Simulation summary

ωB97X-D3(BJ) predicts that gaseous Zr(SH)2⁻ (doublet, anion of: bis(sulfanyl)zirconium) has a zirconium–sulfur distance (centre to ligand) of 2.443 Å and a sulfur–zirconium–sulfur angle of 161 deg.
LAK gives HfCd in P4/nmm (r2SCAN structure) an a-axis ρ₀λ figure of merit in the constant-mean-free-path approximation of 15.7 ×10⁻¹⁶ Ω m², a c-axis ρ₀λ figure of merit in the constant-mean-free-path approximation of 21.0 ×10⁻¹⁶ Ω m² and a constant-mean-free-path ρλ (harmonic mean over the three principal axes) of 17.1 ×10⁻¹⁶ Ω m².
r²SCAN with semicore states gives a Zn atom (bonded to 4 O at 1.96 to 2.01 Å) in InGaZnO₄ (amorphous, quench rate = 270 K/ps) (defect-free quenched configuration #6) (remark: such values missed their lab check; a learned potential made the glass) a C_Q (e²qQ/h) of ⁶⁷Zn of 25.8 MHz.
DFT-HSE06 gives Ti replacing Zr in monoclinic ZrO₂ (charge -2, spin 1, about C1 symmetry, nucleus: O with 3 Zr at 2.11 to 2.20 Å and 1 Ti at 2.26 Å, 2.26 Å from the atom with the most spin) a l = 1 component of the spin population in the atom's PAW sphere of 0.003 electrons.